Computed values

* CsRb<sub>4</sub>I<sub>5</sub> (space group Immm): r²SCAN+D3(BJ)-ATM m<sub>e</sub>* 0.35 m0
* Ba<sub>2</sub>PbSrO<sub>4</sub> (space group P4/mmm): SevenNet-l3i5 (machine-learned potential) elastic Debye temperature θ<sub>D</sub> 297.9 K
* lanthanum copper oxytelluride (space group P4/nmm): HSE06 hybrid DFT atomic volume 20.6 Å3/atom
* Pb4SnTe5 (space group I4/mmm): BLYP m<sub>e</sub>* 0.15 m0